r²SCAN ΔSCF on r²SCAN+rVV10 geometries predicts that a surface Si atom (bonded to 3 Co and 2 Si, and to O of the adsorbate; 0.1 Å below the adsorbate-free surface's top heavy atom) beside intact adsorbed W(CO)6 on adsorbate-free (111) surface of CoSi2 with Si/Co/Si as its top three atomic layers (surface coverage 0.91 nm⁻²) (remark: its lab check passed, but had no case like this; partly dissociated, with a bond stretched by over 18%; at best metastable, as a reacted form is lower) has a Si 2p3/2 BE (vs. EF, one-point calibration to experiment) of 99.64 eV, a Si 2p3/2 core-level shift with respect to the substrate line of 0.26 eV, an initial-state contribution to the Si 2p3/2 core-level shift relative to the substrate peak of 0.27 eV and a final-state component of the Si 2p3/2 CLS (referenced to the substrate line) of -0.01 eV.
r²SCAN ΔSCF on r²SCAN+rVV10 geometries gives a surface Si atom (bonded to 3 O, and to O of the adsorbate; 1.5 Å below the adsorbate-free surface's top heavy atom) beside reacted tBuCOOH (split into C5H9O2 (on Si) and H (on O)) on dried a-SiO2 slab with a free OH coverage of 1.4 nm⁻² and strained Si exposed at the surface (surface coverage 0.69 nm⁻²) (remark: its lab check passed, but had no case like this; one small patch, and a learned potential made the glass; the surface is metastable, as it has a lower form; other products may be lower) an EB(Si 2p3/2) (adsorbate-free surface E_vac = 0, calibrated to one experimental line) of 109.11 eV, a Si 2p3/2 core-level shift with respect to the substrate line of 0.30 eV, an initial-state contribution to the Si 2p3/2 core-level shift relative to the substrate peak of 0.31 eV and a final-state component of the Si 2p3/2 CLS (referenced to the substrate line) of -0.01 eV.
HSE06 ΔSCF on r²SCAN+rVV10 geometries predicts that a surface Si atom (bonded to 3 Si, and to N of the adsorbate; 1.5 Å below the adsorbate-free surface's top heavy atom) beside reacted NF3 (split into N (on Si) and 3 × F (on Si)) on bare Si(100), with buckled dimers (p(2×2)) (coverage 0.85 per nm²) (remark: other products may be lower) has an EB(Si 2p3/2) (adsorbate-free surface E_vac = 0, calibrated to one experimental line) of 105.08 eV and a Si 2p3/2 core-level shift with respect to the substrate line of 0.78 eV.
RPBE ΔSCF on r²SCAN+rVV10 geometries gives a surface Si atom (bonded to 2 Si and 4 Ti, and to Si of the adsorbate; 0.1 Å above the adsorbate-free surface's top heavy atom) beside reacted SiHCl3 (split into Cl2HSi (on Si and Ti) and Cl (on Ti)) on bare C54-phase TiSi2(001) (surface coverage 0.64 nm⁻²) (remark: its lab check passed, but had no case like this; the thin slab distorts; the surface is metastable, as it has a lower form; other products may be lower) a Si 2p3/2 BE (vs. EF, one-point calibration to experiment) of 99.47 eV and a Si 2p3/2 core-level shift with respect to the substrate line of 0.39 eV.
r²SCAN ΔSCF on r²SCAN+rVV10 geometries gives a surface Si atom (bonded to H, 4 Ni and Si; 0.1 Å above the adsorbate-free surface's top heavy atom) beside reacted B2H6 (split into B2H5 (on Ni and Si) and H (on Si)) on bare NiSi(010), in the setting Pnma, whose b is the shortest axis (coverage 0.89 per nm²) (remark: its lab check passed, but had no case like this; the thin slab distorts; the surface is metastable, as it has a lower form; other products may be lower) a Si 2p3/2 BE (vs. EF, one-point calibration to experiment) of 99.17 eV, a Si 2p3/2 core-level shift with respect to the substrate line of -0.40 eV, an initial-state contribution to the Si 2p3/2 core-level shift relative to the substrate peak of -0.51 eV and a final-state component of the Si 2p3/2 CLS (referenced to the substrate line) of 0.11 eV.
PBEsol ΔSCF on r²SCAN+rVV10 geometries gives a Si atom (in C3H9Si; bonded to 3 C, and to N of the surface) of the adsorbed product of the step N-H* + SiMe3(NMe2) → N-SiMe3* + HNMe2 on amorphous Si3N4 (NH2: 4.3 nm⁻², NH: 4.3 nm⁻²) (surface coverage 0.86 nm⁻²) (remark: its lab check passed, but had no case like this; one small patch, and a learned potential made the glass; the surface is metastable, as it has a lower form; the product may have lower forms) an EB(Si 2p3/2) (adsorbate-free surface E_vac = 0, calibrated to one experimental line) of 104.46 eV and a Si 2p3/2 core-level shift with respect to the substrate line of -0.65 eV.